Simulation summary

1. tetragonal Zr2Nb2Ta4SiGe3 (I4mm, no. 107): PBEsol density of electronic states g(E) within roughly 0.4 eV on either side of the Fermi level 0.462 states/eV per atom